First-principles data

r²SCAN run on Nb4Pt (space group C2/m) finished: minimum optical phonon frequency ω_min at the Γ point (imaginary modes negative) = 77.20 cm^-1
HSE run on CdAlSbSe (space group R3m), -3% biaxial strain in the (0001) plane finished: minimum optical phonon frequency ω_min at the Γ point (imaginary modes negative) = 44.29 cm^-1